Simulation summary

Formula & System & Functional & Remark & Mean high-frequency relative permittivity \\
\hline
tetragonal (P42/nmc) ZrO2 with Sc on 6.25% of the cation sites and compensating vacancies on 1.56% of the O sites & clamped to the polar phase's (111) plane at +1% biaxial strain, in its own lowest orientation, one quasi-random Zr30Sc2O63 cell & DFT (PBEsol) & not checked against measurements & 5.50 \\
monoclinic (P21/c) ZrO2 with Cr on 6.25% of the cation sites and compensating vacancies on 1.56% of the O sites & stress-free, one quasi-random Zr30Cr2O63 cell & r2SCAN+rVV10 & not checked against measurements & 4.89 \\
polar orthorhombic (Pca21) HfO2 with Gd on 6.25% of the cation sites, Ti on 3.12% of the cation sites and compensating vacancies on 1.56% of the O sites & stress-free, one quasi-random Hf29Gd2TiO63 cell & hybrid DFT (HSE06) & not checked against measurements & 4.40 \\
Ca-doped, O-deficient tetragonal Hf$_{0.5}$Zr$_{0.5}$O$_2$ (P42/nmc) with Ca on 3.12% of cation sites and compensating vacancies on 1.56% of O sites & film constrained in plane to the (111) net of the polar phase, biaxially strained by -1%, own lowest-energy orientation, alloy modeled by one Zr$_{16}$Hf$_{15}$CaO$_{63}$ SQS & DFT (r2SCAN) & not checked against measurements; the tetragonal cell is distorted, and is tetragonal only on average & 4.83 \\
polar orthorhombic (Pca21) HfO$_2$ with Y on 3.12% of the cation sites and Nb on 3.12% of the cation sites & fully relaxed, single Hf$_{30}$YNbO$_{64}$ SQS & DFT (PBEsol) & not checked against measurements & 5.18 \\
Ca-doped, O-deficient tetragonal HfO$_2$ (P42/nmc) with Ca on 3.12% of cation sites and compensating vacancies on 1.56% of O sites & film constrained in plane to the (001) net of the polar phase, biaxially strained by -3%, own lowest-energy orientation, alloy modeled by one Hf$_{31}$CaO$_{63}$ SQS & r2SCAN+rVV10 & not checked against measurements & 4.71 \\
P42/nmc-phase Hf$_{0.5}$Zr$_{0.5}$O$_2$ whose cation sites are 6.25% Ga and whose anion sites are 3.12% F & fully relaxed, single Hf$_{15}$Zr$_{15}$Ga$_2$O$_{62}$F$_2$ SQS & DFT (r2SCAN) & not checked against measurements; the tetragonal cell is distorted, and is tetragonal only on average; the cell is held, and may deform if free & 4.76 \\
m-ZrO$_2$ (P21/c) with 12.5 cat.% Ge clustered on adjacent cation sites & variable-cell relaxation to zero stress, Zr$_{28}$Ge$_4$O$_{64}$ supercell & hybrid DFT (HSE06) & not checked against measurements & 4.48 \\
P21/c-phase HfO$_2$ with 3.12% of cation sites La, 3.12% of cation sites Sc and 1.56% of O sites vacant to compensate charge & fully relaxed, single Hf$_{30}$LaScO$_{63}$ SQS & r2SCAN+rVV10 & not checked against measurements & 4.57 \\
tetragonal (P42/nmc) Hf0.5Zr0.5O2 with In on 18.8% of the cation sites and compensating vacancies on 4.69% of the O sites & stress-free, one quasi-random Hf13Zr13In6O61 cell & r2SCAN+rVV10 & not checked against measurements; the tetragonal cell is distorted, and is tetragonal only on average; nearer to cubic than to tetragonal & 4.81 \\
P42/nmc-phase HfO$_2$ whose cation sites are 6.25% La and whose anion sites are 3.12% F & fully relaxed, single Hf$_{30}$La$_2$O$_{62}$F$_2$ SQS & hybrid DFT (HSE06) & not checked against measurements; the tetragonal cell is distorted, and is tetragonal only on average & 4.30 \\
polar orthorhombic (Pca21) HfO$_2$ with La on 12.5% of the cation sites and Nb on 12.5% of the cation sites & fully relaxed, single Hf$_{24}$La$_4$Nb$_4$O$_{64}$ SQS & r2SCAN+rVV10 & not checked against measurements & 4.94 \\
Sr-doped, O-deficient tetragonal ZrO$_2$ (P42/nmc) with Sr on 3.12% of cation sites and compensating vacancies on 1.56% of O sites & film constrained in plane to the (001) net of the polar phase, biaxially strained by -3%, own lowest-energy orientation, alloy modeled by one Zr$_{31}$SrO$_{63}$ SQS & DFT (LDA) & not checked against measurements & 5.52 \\
In-doped, O-deficient tetragonal ZrO$_2$ (P42/nmc) with In on 6.25% of cation sites and compensating vacancies on 1.56% of O sites & film constrained in plane to the (001) net of the polar phase, biaxially strained by -2%, own lowest-energy orientation, alloy modeled by one Zr$_{30}$In$_2$O$_{63}$ SQS & DFT (LDA) & not checked against measurements & 5.55 \\
polar orthorhombic (Pca21) ZrO$_2$ with Ge on 3.12% of the cation sites and Ti on 3.12% of the cation sites & fully relaxed, single Zr$_{30}$GeTiO$_{64}$ SQS & DFT (r2SCAN) & not checked against measurements & 5.05 \\
La-doped, O-deficient tetragonal ZrO$_2$ (P42/nmc) with La on 6.25% of cation sites and compensating vacancies on 1.56% of O sites & film constrained in plane to the (111) net of the polar phase, biaxially strained by +1%, own lowest-energy orientation, alloy modeled by one Zr$_{30}$La$_2$O$_{63}$ SQS & DFT (LDA) & not checked against measurements & 5.50 \\